amorphous SiO2 with a surface concentration of 1.4 free –OH sites/nm², etch step (*O)2Si(OH)2 + H2O(g) + H2O(g) → (*O)Si(OH)3 + *OH + H2O(g) (H2O breaking the Si-O back bond, with a second H2O as the proton's relay; once the site has reacted with 1 H2O), Si site with initial Si-O bond lengths of 1.61, 1.62, 1.63 and 1.63 Å, cleavage of the 1.63 Å bond, 1.45 nm² surface cell
functional: RPBE//r2SCAN+rVV10
remark: r2SCAN+rVV10 missed its lab check on barriers; a better way to the gas may need less; one patch of a glass that a learned potential made; one site of one small amorphous model; the barrier may be largely the molecule's release from another site; the surface is metastable, as it has a lower form
overall activation barrier including desorption (largest uphill energy difference from any state to a later one): 0.70 eV